At the MACE-MPA-0 (machine-learned potential) level, cadmium lead sulfide (CdPb₂S₃) in Immm, orthorhombic shows a shear modulus (VRH average) of 16.30 GPa, a Hill-averaged Young's modulus of 44.29 GPa, a Poisson's ratio (Hill) of 0.359, a vL (polycrystal) of 3.276 km/s, a polycrystalline shear wave velocity of 1.536 km/s and a θD from elastic constants of 176.2 K.
According to GGA-PBEsol, Hg1 In2 Se2 Te2 in C2, monoclinic has an average volume per atom of 31.5 Å³/atom.
At the GGA-PBEsol level, intermetallic Al₂Rh in C2/m, monoclinic shows an average volume per atom of 14.3 Å³/atom.
According to HSE, intermetallic Mg₂ScPd₃ in P4/mmm, tetragonal (uniaxial strain ∥ [110]: -1.5%) has a computed energy band gap of 0.00 eV.
According to SevenNet-0 (machine-learned potential), strontium magnesium gold silicide (SrMgAu₂Si₂) in P3̄m1, trigonal has an elastic constant C44 of 16.13 GPa, a Poisson's ratio (Hill) of 0.393, a vL (polycrystal) of 3.580 km/s, a polycrystalline shear wave velocity of 1.503 km/s and a θD from elastic constants of 183.4 K.
According to HSE, La1 N1 Rh2 Si2 in I4/mmm, tetragonal has an average volume per atom of 15.7 Å³/atom.
At the HSE level, Al2 As1 Ga2 P3 in Pmm2, orthorhombic shows a computed minimum direct energy gap of 2.243 eV.
According to r²SCAN, HfSnO4 in Pmmm (remark: without LO-TO splitting) has a maximum zone-center phonon frequency (no LO-TO splitting) of 805 cm⁻¹.
According to HSE03+SOC, zinc platinum arsenide (ZnPtAs) in F4̄3m, cubic has an elastic constant C44 of 14.49 GPa, a Poisson's ratio (Hill) of 0.450, a vL (polycrystal) of 3.750 km/s, a polycrystalline shear wave velocity of 1.134 km/s and a θD from elastic constants of 147.8 K.
At the MACE-MPA-0 (machine-learned potential) level, silver gallium selenide (AgGaSe₂) in R3̄m, rhombohedral (in the AgInSe₂ lattice) shows a softest optical mode frequency at q = 0 (negative if unstable) of -26.22 cm⁻¹.
At the HSE06+D3(BJ) level, Br1 I3 In4 O4 in Cm, monoclinic shows a formation energy from the elements of -1.31 eV atom⁻¹.
At the HSE level, intermetallic TiPd₇ in Fm3̄m, cubic (biaxially strained by -1.5% in the (001) plane) shows an average volume per atom of 14.7 Å³/atom.
At the HISS level, intermetallic CaAgZn₂Al in Imm2, orthorhombic (in the SrAgZn₂Al lattice) shows a density of electronic states g(E) within roughly 0.2 eV on either side of the Fermi level of 0.394 states/eV per atom.
At the WC level, Fe2Pt in Cmmm (on the lattice of Fe2Co) shows a magnetic moment of 1.75 μB per atom.
At the r²SCAN level, As1 Cd1 N1 Th1 in R3̄m, rhombohedral (uniaxial strain ∥ [112̄0]: -0.75%) shows a strain energy of 0.459 meV per atom and a σ_uniaxial (tensile > 0) of -0.943 GPa.
According to HSE12, titanium sulfide (Ti₂S) in P6₃/mmc, hexagonal has a computed energy band gap of 0.00 eV. Experiment gives Ti2S (Pnnm) a band gap of 0 eV (metallic, no gap).